| Crystal | Space group | Theory | Remark | Result |
|---|---|---|---|---|
| Cu2CdZrS2Se2 | Fmm2 | DFT-LDA | doubtful | direction-averaged hole mass m_h (harmonic mean) 1.024 m_e |
| MgAl2Se2S2 | P2 | r2SCAN+D3(BJ)-ATM | - | direction-averaged hole mass m_h (harmonic mean) 0.996 m_e; Γ-point frequency of the computational cell's topmost phonon branch 467.8 cm⁻¹; excess enthalpy over a mechanical mixture of P-42m MgAl2Se4 and P-42m MgAl2S4 3.093 meV per atom |
| CuAuGa2S4 | I-4 | HLE17 | - | direction-averaged hole mass m_h (harmonic mean) 0.640 m_e |
| Cs4Si2AsP3 | Cm | r²SCAN | - | direction-averaged hole mass m_h (harmonic mean) 0.809 m_e; Γ-point frequency of the computational cell's topmost phonon branch 465.6 cm⁻¹; excess enthalpy over a mechanical mixture of Ibam Cs2SiP2 and Ibam Cs2SiAs2 0.962 meV per atom |
| SrNiSeO6 | P312 | r²SCAN | - | direction-averaged hole mass m_h (harmonic mean) 2.795 m_e |
| Mg2Al3InSe8 | R-3m | AK13 | doubtful | direction-averaged hole mass m_h (harmonic mean) 1.411 m_e |
| ordered AlSe0.5S0.5 | R3m | r2SCAN+rVV10 | - | direction-averaged hole mass m_h (harmonic mean) 0.587 m_e |
| MnHfF6 | R-3 | GGA-PBEsol | doubtful | direction-averaged hole mass m_h (harmonic mean) 1.778 m_e |